First-principles data

Compound	Symmetry	System	Functional	Remark	Result
GaAl<sub>7</sub>N<sub>8</sub>	Cm, no. 8	P<sub>N</sub> defect, chemically ordered alloy, host site 2a with 3 Al/1 Ga coordination, d<sub>avg</sub> = 1.91 Å	r2SCAN	-	Bader charge of the P atom (defect charge +6) 2.04 e; Bader charge of the P atom (defect charge 0) -2.07 e
ferroelectric orthorhombic HfO<sub>2</sub>	-	P<sub>Hf</sub> defect	r2SCAN	-	Bader charge of the P atom (defect charge +1) 3.85 e; Bader charge of the P atom (defect charge -1) 2.30 e
rutile MgF2	P42/mnm	interstitial P	r2SCAN	-	Bader charge of the P atom (defect charge -2) -1.49 e; Bader charge of the P atom (defect charge -3) -2.21 e
GaAs	-	P<sub>As</sub> defect	r2SCAN	-	Bader charge of the P atom (defect charge 0) -0.90 e
zinc blende CdS	F-43m, no. 216	P<sub>i</sub> defect	r2SCAN	-	Bader charge of the P atom (defect charge +3) 0.89 e; Bader charge of the P atom (defect charge +2) 0.63 e; Bader charge of the P atom (defect charge +1) 0.23 e; Bader charge of the P atom (defect charge 0) -0.05 e; Bader charge of the P atom (defect charge -1) -0.20 e
alpha-quartz GeO<sub>2</sub>	-	P<sub>Ge</sub> defect	r2SCAN	-	Bader charge of the P atom (defect charge +1) 3.93 e
tausonite (SrTiO<sub>3</sub>)	-	P<sub>Ti</sub> defect	r2SCAN	-	Bader charge of the P atom (defect charge +1) 3.63 e
4H-SiC	P63mc	P on Si's site, on the 2a site with 4 C neighbours at a mean 1.88 Å	r2SCAN	-	Bader charge of the P atom (defect charge +1) 2.56 e
rutile SnO<sub>2</sub>	-	P<sub>Sn</sub> defect	r2SCAN	-	Bader charge of the P atom (defect charge +1) 3.58 e
cristobalite-like GeSe2	I-42d	interstitial P	r2SCAN+rVV10	-	Bader charge of the P atom (defect charge +1) 0.13 e; Bader charge of the P atom (defect charge 0) -0.16 e; Bader charge of the P atom (defect charge -1) -0.24 e
orthorhombic Ta<sub>3</sub>N<sub>5</sub>	-	P<sub>Ta</sub> defect, Wyckoff position 8f, coordinated by 6 N at 2.09 Å on average	r2SCAN	this charge state isn't settled	Bader charge of the P atom (defect charge +4) 3.56 e; Bader charge of the P atom (defect charge +3) 3.58 e; Bader charge of the P atom (defect charge 0) 3.39 e
β-Ga<sub>2</sub>O<sub>3</sub>	-	P<sub>O</sub> defect, 4i lattice site, nearest-neighbour shell of 3 Ga atoms, mean separation 1.87 Å	r2SCAN	-	Bader charge of the P atom (defect charge +5) 2.43 e; Bader charge of the P atom (defect charge +1) 0.04 e; Bader charge of the P atom (defect charge -1) -0.97 e
alpha-TeO2	P41212	P on O's site	r2SCAN	this charge state isn't settled	Bader charge of the P atom (defect charge +5) 3.06 e; Bader charge of the P atom (defect charge +4) 3.01 e; Bader charge of the P atom (defect charge +2) 1.98 e; Bader charge of the P atom (defect charge -1) -0.58 e
AlAs	-	P<sub>i</sub> defect	r2SCAN	the guest may have taken a host atom's site; this charge state isn't settled	Bader charge of the P atom (defect charge +2) -1.51 e
alpha-GeSe	-	P<sub>Se</sub> defect	r2SCAN+rVV10	-	Bader charge of the P atom (defect charge -1) -0.81 e
3R-MoS<sub>2</sub>	R3m, no. 160	P<sub>S</sub> defect, at the 3a Wyckoff position with 3 Mo nearest neighbours, average distance 2.40 Å	r2SCAN+rVV10	-	Bader charge of the P atom (defect charge -1) -0.48 e
zinc blende BAs	-	P<sub>As</sub> defect	r2SCAN	-	Bader charge of the P atom (defect charge 0) -0.55 e
FeSi-type RuSi	P2<sub>1</sub>3, no. 198	P<sub>Si</sub> defect	r2SCAN	-	Bader charge of the P atom (defect charge +1) -0.16 e
cuprite Cu<sub>2</sub>O	-	P<sub>Cu</sub> defect	r2SCAN	-	Bader charge of the P atom (defect charge +2) 1.57 e; Bader charge of the P atom (defect charge +1) 1.39 e; Bader charge of the P atom (defect charge -1) 0.69 e; Bader charge of the P atom (defect charge -2) 0.64 e
MgO	-	P<sub>Mg</sub> defect	r2SCAN	-	Bader charge of the P atom (defect charge +3) 3.67 e; Bader charge of the P atom (defect charge +1) 2.13 e
Si<sub>2</sub>ON<sub>2</sub>	Cmc2<sub>1</sub>, no. 36	P<sub>O</sub> defect	r2SCAN	-	Bader charge of the P atom (defect charge +3) 0.58 e; Bader charge of the P atom (defect charge +2) -0.06 e; Bader charge of the P atom (defect charge +1) -0.82 e; Bader charge of the P atom (defect charge 0) -1.32 e; Bader charge of the P atom (defect charge -1) -1.87 e
In3AlAs4	P-43m	P on In's site, an ordered alloy	r2SCAN+rVV10	-	Bader charge of the P atom (defect charge +2) -0.09 e; Bader charge of the P atom (defect charge +1) 0.00 e; Bader charge of the P atom (defect charge 0) 0.07 e
Al7BN8	Cm	interstitial P, an ordered alloy	r2SCAN	-	Bader charge of the P atom (defect charge +3) 2.21 e; Bader charge of the P atom (defect charge +1) 0.55 e; Bader charge of the P atom (defect charge 0) -0.22 e; Bader charge of the P atom (defect charge -1) -0.65 e; Bader charge of the P atom (defect charge -3) -2.16 e
trigonal YOF	-	P<sub>Y</sub> defect	r2SCAN	-	Bader charge of the P atom (defect charge +2) 3.87 e; Bader charge of the P atom (defect charge 0) 2.31 e